GGA-PBEsol predicts that Co2HfSi2 [I4/mmm] (+1% biaxial strain in the (110) plane) has a N(E) within ~0.2 eV of EF of 0.506 states/eV per atom, an energy relative to the unstrained structure of 3.415 meV per atom and an average of the two in-plane principal stresses (tension taken as positive) of 4.215 GPa.